Simulation summary

PBEsol run on hexagonal VNb2C in P6_3/mmc, no. 194 finished: net moment = 0.36 μB per atom
vdW-DF2 run on orthorhombic Pt3CoFe2 in Cmmm, no. 65 finished: net moment = 1.41 μB per atom